Formula; Symmetry; System; Functional; Remark; Result
FeNi5Ga2(100) slab; I4/mmm, No. 139; 5.5 Å thin film; HSE06; doubtful: it includes the strain energy of another functional's geometry; surface energy 1.60 J/m2
IrCo4Pt; P-3m1; (10-10) surface, 11.3 Å film; HSE06; -; "density of states within about 0.2 eV of the Fermi level 0.360 states/eV per atom; spin polarisation near the Fermi level -22.52 %; largest spin moment on one atom 2.392 μB"
Fe2PtPd; P4/mmm, No. 123; -; GAM; -; net moment 1.73 μB/atom
La2PtSn2(010) slab; C2/m, No. 12; 7.0 Å thin film; HSE06; -; computed band gap 0.00 eV
Li2IrSi3; P6_3/mmc, No. 194; neutral Si-on-Li antisite, relative to the pure elements, supercell of 36 atoms; r2SCAN; -; defect formation energy 2.05 eV
D019 WIr3; -; Ni at the W position, substituted fraction x = 1/6; LDA; -; "density of states within about 0.4 eV of the Fermi level 0.703 states/eV per atom; spin polarisation near the Fermi level -5.03 %; net spin moment of the cell 0.943 μB; largest spin moment on one atom 0.461 μB"
Al4P3N; Pm-3m, No. 221; -; PBEsol; -; "density of states within about 0.4 eV of the Fermi level 0.259 states/eV per atom; shear modulus (Hill average) 72.62 GPa; Young's modulus (Hill average) 182.3 GPa; highest zone-centre vibration of the computed cell 412.6 cm⁻¹; Poisson's ratio (Hill average) 0.255; longitudinal speed of sound in a polycrystal 8.406 km/s"
Ag2ZnAsSe2S2; C2, No. 5; -; r2SCAN; -; "mean distance from S to its 4 nearest neighbours 2.441 Å; mean distance from Se to its 4 nearest neighbours 2.559 Å"
VPtSe4; -; sheet; LDA+U; doubtful; electron affinity 4.98 eV
RbKAuBr4; Pmmm, No. 47; -; PBEsol; -; volume 34.9 Å³/atom
V5Cr4Ni; P4/mmm; (110) surface, 4.1 Å film; PET-OMAD-S (machine-learned potential); -; surface energy 2.72 J/m2
WCo2Pt; I-4m2, No. 119; -; EAM (force field); -; lowest optical phonon at the zone centre (negative if imaginary) 128.3 cm⁻¹